r²SCAN run on HfSiO4 (No. 141), P on the Si site (P_Si), charge -1 (remark: such values missed their lab check) finished: oxygen 1s initial-state chemical shift in binding energy, referenced to the perfect lattice and averaged over the 2 atoms in the lower-valued of 2 distinct sets lying 1.5 Å from the centre of the defect = 0.22 eV, initial-state O 1s core-level shift (CLS, binding-energy scale) from pristine bulk for one atom in the shell 1.5 Å from the defect center, higher in value of the shell's 2 site classes = 0.38 eV, initial-state O 1s core-level shift ΔE_B with respect to the perfect crystal for the atom at 2.3 Å from the defect centre = -2.09 eV, initial-state O 1s core-level shift ΔE_B with respect to the perfect crystal for the atom at 3.0 Å from the defect centre = -0.41 eV, initial-state O 1s BE shift vs. the perfect crystal (avg. of 2 atoms, 3.2 Å from defect center) = -0.50 eV, initial-state O 1s core-level shift ΔE_B with respect to the perfect crystal for the atom at 3.4 Å from the defect centre = -0.18 eV
r²SCAN run on monoclinic HfO2 (P21/c), La on Hf's site next to Si on Hf's site, charge -1 (remark: such values missed their lab check) finished: initial-state O 1s core-level shift ΔE_B with respect to the perfect crystal for the atom at 4.1 Å from the defect centre = -0.67 eV
r²SCAN run on α-quartz GeO2, vacancy-H pair (V_Ge–H_i), charge -3 (remark: such values missed their lab check; an unsure alignment) finished: initial-state O 1s core-level binding-energy shift relative to the perfect crystal (single atom 4.8 Å from the defect center, highest value among 3 inequivalent sites at that distance) = -1.79 eV
r²SCAN run on cubic Y2O3, N-Si pair (N_O–Si_Y), charge +2, on the Y site with 6 O at 2.25 to 2.33 Å (remark: such values missed their lab check) finished: initial-state O 1s core-level shift ΔE_B with respect to the perfect crystal for the atom at 2.0 Å from the defect centre = 2.39 eV, initial-state O 1s core-level shift ΔE_B with respect to the perfect crystal for the atom at 2.4 Å from the defect centre = 1.43 eV, initial-state O 1s core-level shift ΔE_B with respect to the perfect crystal for the atom at 2.6 Å from the defect centre = 1.23 eV, initial-state O 1s core-level shift ΔE_B with respect to the perfect crystal for the atom at 2.7 Å from the defect centre = 1.25 eV, initial-state O 1s core-level shift ΔE_B with respect to the perfect crystal for the atom at 2.9 Å from the defect centre = -0.07 eV, initial-state O 1s core-level shift ΔE_B with respect to the perfect crystal for the atom at 3.4 Å from the defect centre = 0.47 eV
r²SCAN run on hexagonal La2O3 (No. 164), O-O pair (O_i–O_i), charge -2, on the O site with 6 La at 2.73 Å (remark: such values missed their lab check) finished: initial-state O 1s core-level shift ΔE_B with respect to the perfect crystal for the atom at 1.6 Å from the defect centre = -0.27 eV, initial-state ΔE_B(O 1s), defective minus perfect crystal, for a single atom 2.4 Å from the defect centre (lower signed value of 2 site types there) = -1.19 eV, initial-state O 1s core-level shift (CLS, binding-energy scale) from pristine bulk for one atom in the shell 2.4 Å from the defect center, higher in value of the shell's 2 site classes = 2.12 eV, initial-state O 1s core-level shift ΔE_B with respect to the perfect crystal for the atom at 2.9 Å from the defect centre = -0.31 eV, initial-state O 1s core-level shift ΔE_B with respect to the perfect crystal for the atom at 3.0 Å from the defect centre = -0.21 eV, initial-state O 1s core-level shift ΔE_B with respect to the perfect crystal for the atom at 3.1 Å from the defect centre = 2.24 eV
r²SCAN run on alpha-Al2O3, C-Y pair (C_Al–Y_Al), charge -1 (remark: such values missed their lab check) finished: initial-state O 1s core-level shift ΔE_B with respect to the perfect crystal for the atom at 2.9 Å from the defect centre = -1.75 eV, initial-state O 1s core-level shift ΔE_B with respect to the perfect crystal for the atom at 3.1 Å from the defect centre = -0.47 eV, initial-state O 1s core-level shift ΔE_B with respect to the perfect crystal for the atom at 3.3 Å from the defect centre = -0.66 eV, initial-state O 1s BE shift vs. the perfect crystal (avg. of 2 atoms, 3.4 Å from defect center) = -0.46 eV, initial-state O 1s core-level shift ΔE_B with respect to the perfect crystal for the atom at 3.8 Å from the defect centre = -0.50 eV, initial-state O 1s core-level shift ΔE_B with respect to the perfect crystal for the atom at 3.9 Å from the defect centre = -0.63 eV
r²SCAN run on monoclinic ZrO2 (P21/c), Nb on Zr's site next to Sr on Zr's site, charge -1 (remark: such values missed their lab check) finished: initial-state O 1s core-level shift ΔE_B with respect to the perfect crystal for the atom at 0.7 Å from the defect centre = 0.10 eV, initial-state O 1s core-level shift ΔE_B with respect to the perfect crystal for the atom at 2.4 Å from the defect centre = 0.11 eV, initial-state O 1s core-level shift ΔE_B with respect to the perfect crystal for the atom at 2.5 Å from the defect centre = -0.61 eV, initial-state O 1s core-level shift ΔE_B with respect to the perfect crystal for the atom at 2.6 Å from the defect centre = -0.65 eV, initial-state ΔE_B(O 1s), defective minus perfect crystal, for a single atom 2.9 Å from the defect centre (lower signed value of 2 site types there) = -0.04 eV, initial-state O 1s core-level shift (CLS, binding-energy scale) from pristine bulk for one atom in the shell 2.9 Å from the defect center, higher in value of the shell's 2 site classes = 0.40 eV
r²SCAN run on HfZrO4 (Pc), Al on Zr's site next to Y on Hf's site, polar orthorhombic phase, Hf and Zr in alternate (001) planes, charge 0 (remark: such values missed their lab check) finished: initial-state O 1s core-level shift ΔE_B with respect to the perfect crystal for the atom at 1.3 Å from the defect centre = -0.50 eV, initial-state O 1s core-level shift ΔE_B with respect to the perfect crystal for the atom at 1.4 Å from the defect centre = 2.48 eV, initial-state O 1s core-level shift ΔE_B with respect to the perfect crystal for the atom at 2.0 Å from the defect centre = 2.53 eV, initial-state O 1s core-level shift (CLS, binding-energy scale) from the perfect lattice for one atom in the shell 2.7 Å from the defect center, ranked 3rd of the shell's 3 site classes by decreasing value = -0.30 eV, O 1s BE shift vs. defect-free bulk in the initial-state approximation (single atom 2.7 Å from the defect centre, 2nd highest in value of 3 environments at this distance) = -0.20 eV, initial-state O 1s core-level binding-energy shift relative to the perfect crystal (single atom 2.7 Å from the defect center, highest value among 3 inequivalent sites at that distance) = -0.03 eV
r²SCAN run on MgO (No. 225), N-Ti pair (N_O–Ti_Mg), charge +1 (remark: such values missed their lab check) finished: initial-state O 1s BE shift vs. the perfect crystal (avg. of 4 atoms, 2.3 Å from defect center) = 1.15 eV, oxygen 1s initial-state chemical shift in binding energy, referenced to the perfect lattice and averaged over the 4 atoms in the lower-valued of 2 distinct sets lying 3.2 Å from the centre of the defect = 0.33 eV, initial-state O 1s core-level shift (CLS, binding-energy scale) from pristine bulk for one atom in the shell 3.2 Å from the defect center, higher in value of the shell's 2 site classes = 0.55 eV
r²SCAN run on c-In2O3, Ti-Zn pair (Ti_In–Zn_In), charge 0, on the In site with 6 O at 2.18 Å and the In site with 6 O at 2.13 to 2.23 Å (remark: such values missed their lab check) finished: initial-state O 1s core-level shift ΔE_B with respect to the perfect crystal for the atom at 1.4 Å from the defect centre = -0.03 eV, initial-state O 1s core-level shift ΔE_B with respect to the perfect crystal for the atom at 1.5 Å from the defect centre = -0.08 eV, oxygen 1s initial-state chemical shift in binding energy, referenced to the perfect lattice and averaged over the 2 atoms in the lower-valued of 2 distinct sets lying 2.6 Å from the centre of the defect = -0.01 eV, initial-state O 1s core-level shift (CLS, binding-energy scale) from pristine bulk for one atom in the shell 2.6 Å from the defect center, higher in value of the shell's 2 site classes = 0.05 eV, initial-state O 1s core-level shift ΔE_B with respect to the perfect crystal for the atom at 2.9 Å from the defect centre = 0.03 eV, initial-state O 1s core-level shift ΔE_B with respect to the perfect crystal for the atom at 3.0 Å from the defect centre = -0.07 eV
r²SCAN run on antiferrodistortive SrTiO3, Na-H pair (Na_Sr–H_i), charge 0 (remark: such values missed their lab check) finished: initial-state O 1s core-level shift ΔE_B with respect to the perfect crystal for the atom at 1.9 Å from the defect centre = 1.22 eV, oxygen 1s initial-state chemical shift in binding energy, referenced to the perfect lattice and averaged over the 2 atoms in the lower-valued of 2 distinct sets lying 2.6 Å from the centre of the defect = 0.06 eV, initial-state O 1s core-level shift (CLS, binding-energy scale) from pristine bulk for one atom in the shell 2.6 Å from the defect center, higher in value of the shell's 2 site classes = 0.15 eV, initial-state O 1s core-level shift ΔE_B with respect to the perfect crystal for the atom at 2.7 Å from the defect centre = -0.01 eV, initial-state O 1s BE shift vs. the perfect crystal (avg. of 2 atoms, 3.0 Å from defect center) = 0.04 eV, initial-state O 1s core-level shift ΔE_B with respect to the perfect crystal for the atom at 3.1 Å from the defect centre = 0.03 eV
r²SCAN run on rhombohedral perovskite LaAlO3, Ca on the La site (Ca_La), charge -1 (remark: such values missed their lab check) finished: initial-state O 1s BE shift vs. the perfect crystal (avg. of 3 atoms, 2.5 Å from defect center) = -0.29 eV, initial-state O 1s BE shift vs. the perfect crystal (avg. of 6 atoms, 2.7 Å from defect center) = -0.22 eV, initial-state O 1s BE shift vs. the perfect crystal (avg. of 3 atoms, 2.9 Å from defect center) = -0.18 eV
r²SCAN run on low quartz (SiO2), Zr-K pair (Zr_Si–K_i), charge +1 (remark: such values missed their lab check) finished: initial-state O 1s core-level shift ΔE_B with respect to the perfect crystal for the atom at 1.6 Å from the defect centre = 0.63 eV, initial-state O 1s core-level shift ΔE_B with respect to the perfect crystal for the atom at 1.9 Å from the defect centre = 0.54 eV, initial-state O 1s core-level shift ΔE_B with respect to the perfect crystal for the atom at 2.4 Å from the defect centre = 0.44 eV, initial-state Si 2p core-level shift ΔE_B with respect to the perfect crystal for the atom at 2.8 Å from the defect centre = 0.79 eV, initial-state O 1s core-level shift ΔE_B with respect to the perfect crystal for the atom at 2.9 Å from the defect centre = 1.15 eV, initial-state O 1s core-level shift ΔE_B with respect to the perfect crystal for the atom at 3.0 Å from the defect centre = 1.09 eV
r²SCAN run on β-Ga2O3 (No. 12), Zn-vacancy pair (Zn_Ga–V_O), charge -1, on the O site with 3 Ga at 1.84 to 1.94 Å and the Ga site with 6 O at 1.94 to 2.07 Å (remark: such values missed their lab check) finished: initial-state O 1s BE shift vs. the perfect crystal (avg. of 2 atoms, 3.6 Å from defect center) = -0.51 eV, initial-state O 1s BE shift vs. the perfect crystal (avg. of 2 atoms, 3.8 Å from defect center) = -0.51 eV